DFT results

[r2SCAN meta-GGA] cadmium mercury zinc sulfide CdHg4Zn3S8 in P3m1: minimum optical phonon frequency ω_min at the Γ point (imaginary modes negative) = 15.92 1/cm, κl,avg (300 K) = 0.850 W m-1 K-1, κL perpendicular to c at 300 K = 1.029 W m-1 K-1, lattice thermal conductivity κL along c at 300 K = 0.493 W m-1 K-1, orientation-averaged phonon thermal conductivity at 300 K for isotopically pure material = 0.860 W m-1 K-1
[r2SCAN meta-GGA] Al4Pt2GaGe in P-6m2: calculated density = 8.086 g/cm³, average distance from each atom to its closest neighbor = 2.513 Å, a = 4.497 Å, lattice constant c = 7.510 Å, average Al-site bond length (11 nearest neighbors) = 2.815 Å
[DFT (PBEsol)] NaMg2InSe3S in Cm: atomic volume = 27.1 Å³ per atom
[r2SCAN meta-GGA] CaSbO2Cl in P2_1/m: calculated density = 3.985 g/cm³, average distance from each atom to its closest neighbor = 2.221 Å, a = 6.452 Å, lattice constant b = 4.021 Å, lattice constant c = 7.620 Å, β (conventional cell) = 104.9 °